[r2SCAN] NaCl-type barium monoselenide: formation energy = -2.39 eV per atom [experimental value: formation enthalpy = -89 kcal/mol (298.15 K)]
[LAK] SrZrO3 (Pnma): formation energy = -3.60 eV per atom [experimental value: formation enthalpy = -1767.3 kJ/mol (298 K)]